We ran DFT (LDA) on Sr2TiMnO6 (Fm-3m) (remark: doubtful) and found that its harmonic mean of the directional hole effective masses is 2.672 m_0.